BAs [No. 216], substitutional Ge on the As site at the As-core 30° Shockley partial, Burgers vector 1/6⟨112⟩, line along ⟨110⟩, glide plane (111), core structure: glide set, with its core atoms paired along the line, one defect per 13.5 Å of line by r2SCAN => nearest-neighbor distance of Ge at the dislocation core, charge state -1 2.02 angstrom, Löwdin atomic charge of Ge at the dislocation core (defect charge state -1) 0.40 e, core-centre distance of the minimum-energy site, charge -1 0.9 angstrom, Voronoi excess volume, before segregation, of its most favourable core site at charge -1 12.2 %